Computed values

formula & symmetry & theory & calculated E$_g$ [eV] \\
\hline
BaMg$_2$Pt & No. 160 & HSE & 0.00 \\